First-principles data

We ran LDA on perovskite-type BaZrO3 in which lanthanum replaces 1 of the barium atoms and nitrogen replaces 1 of the oxygen atoms in 8 formula units (minimum-energy configuration among those sampled, fully optimized, P1 symmetry, a ≤ b ≤ c in pseudocubic notation, monodomain, clamped-cell response at 0 K) (remark: the same calculation in r2SCAN+rVV10 missed its lab check; a very soft mode makes the permittivity uncertain along one axis; functionals disagree on whether it's polar; the cell is polar, so this may be a frozen ferroelectric's response) and found that its smallest principal static dielectric constant εs,min is 41.3, its intermediate principal value of the static permittivity tensor is 42.7 and its static relative permittivity εr (maximum principal value) is 97.7.
When a perovskite SrTiO3/SrHfO3 (110) superlattice (2+2 cation planes per period, relaxed, P1c1, pseudocubic a ≤ b, single-domain at 0 K, no strain relaxation under field) is calculated with r2SCAN+rVV10 with PBEsol's Born charges and ε∞ (remark: this method missed its lab check; the cell is polar, so this may be a frozen ferroelectric's response; omits the quantum motion that keeps real SrTiO3 non-polar), the smallest principal static dielectric constant εs,min is 29.1, the intermediate principal value of the static permittivity tensor is 53.6 and the static relative permittivity εr (maximum principal value) is 58.1.